Calculated properties

[HSE06 on r²SCAN geometries] amorphous In-Ga-Zn-O (In:Ga:Zn = 3:2:1), 36 In atoms, pristine, quenched model 8 (remark: such values missed their lab check, which had only other elements; a learned potential made the glass): mean absolute C_Q(¹¹⁵In) (all sites) = 232 MHz, magnitude of the ¹¹⁵In quadrupole coupling constant C_Q averaged over the 14 atoms with 5 O nearest neighbors = 238 MHz, magnitude of the ¹¹⁵In quadrupole coupling constant C_Q averaged over the 21 atoms with 6 O nearest neighbors = 218 MHz